Simulation summary

formula; symmetry; theory; calculated density [g/cc]; decomposition energy ΔEd (compound minus competing phases) [meV/atom]; atomization energy per atom [eV atom⁻¹]
KLiSi₂O₅; #4; DFT-PBE; 2.45; -14; 5.61